Calculated properties

monoclinic In2TeS4 [C2/m]; r2SCAN meta-GGA; formation energy -0.5 eV per atom
tetragonal MnAl2Si [P42/mnm]; r2SCAN meta-GGA; formation energy -0.2 eV per atom